Simulation summary

r²SCAN gives Y at the Σ19 (116)[1-10] symmetric tilt grain boundary in bcc Mo (1 solute atom per 0.61 nm²) (remark: not checked against measurements) a solute energy at the most stable free-surface site on either side of the fracture, relative to substitutional solution in bulk Mo (negative = segregates) of -3.67 eV.